| crystal | space group | observed | functional | formation energy [eV/atom] |
|---|---|---|---|---|
| MgTi2Ni3 | P4/mmm, no. 123 | - | r2SCAN meta-GGA | -0.33 |
| KNaThBr6 | P-31c, no. 163 | - | r2SCAN+rVV10 | -1.93 |
| La2SnO | P4/nmm, no. 129 | - | r2SCAN+rVV10 | -2.12 |
| CaRhPd2B | P4/mmm, no. 123 | - | r2SCAN meta-GGA | -0.62 |
| Y3Co7B2 | P6_3/mmc, no. 194 | - | r2SCAN meta-GGA | -0.21 |
| Pd5AlSb | P4/mmm, no. 123 | - | r2SCAN meta-GGA | -0.52 |
| Y4Rh | I4_1/amd, no. 141 | - | r2SCAN meta-GGA | -0.38 |
| TaNb6Mo5 | Cmmm, no. 65 | - | r2SCAN meta-GGA | -0.10 |
| Ag(AsF6)F | Imma, no. 74 | - | r2SCAN meta-GGA | -1.97 |
| K5PdAuO2 | P4/mmm, no. 123 | - | r2SCAN+rVV10 | -0.80 |
| C14H20CoSi2 | P21 | - | r2SCAN+rVV10 | -0.05 |
| AgZn5Al6 | Cmmm, no. 65 | - | r2SCAN meta-GGA | 0.05 |
| BaMnN2 | Cmce, no. 64 | - | r2SCAN meta-GGA | -0.82 |
| Sc3Mn8Al | P1, no. 1 | - | r2SCAN meta-GGA | -0.12 |
| WCo2Ni | I4/mmm, no. 139 | - | r2SCAN meta-GGA | 0.10 |
| ScZn2Al | Amm2 | - | r2SCAN meta-GGA | -0.35 |
| MgCuGa5 | P4/mmm, no. 123 | - | r2SCAN meta-GGA | -0.03 |
| Mg6Ag3Zn | P2_1/m, no. 11 | - | r2SCAN meta-GGA | -0.14 |
| NaIn2PaSe4 | P2/m, no. 10 | - | r2SCAN+rVV10 | -1.04 |
| Cs2NaAsF6 | Fm-3m | - | r2SCAN meta-GGA | -2.69 |
| CrTi(PO4)3 | P1, no. 1 | - | r2SCAN+U | -2.42 |
| Au2CuIn | Pmmn, no. 59 | - | r2SCAN meta-GGA | -0.12 |
| CsYP2Se7 | C2, no. 5 | - | r2SCAN+rVV10 | -0.84 |
| MgRhGa4 | Pmma | - | r2SCAN meta-GGA | -0.36 |
| MnHf3Te8 | R-3m, no. 166 | - | r2SCAN+rVV10 | -0.80 |
| CaLa3Mn4O10 | Pc, no. 7 | - | r2SCAN+U | -2.87 |
| LiHoGe | P-62m, no. 189 | - | r2SCAN meta-GGA | -0.81 |
| hexagonal K2SiF6 | P63mc | K2SiF6 (Fm-3m): formation enthalpy = -2956 kJ/mol (298 K) | r2SCAN meta-GGA | -3.42 |
| USnN | P4/nmm, no. 129 | - | r2SCAN meta-GGA | -1.10 |
| SrCeS3 | Pnma | - | r2SCAN meta-GGA | -2.21 |
| C15H9Br3N2O4S | P-1, no. 2 | - | r2SCAN+rVV10 | -0.17 |
| BaSr5Ag6 | Cmmm, no. 65 | - | r2SCAN meta-GGA | -0.23 |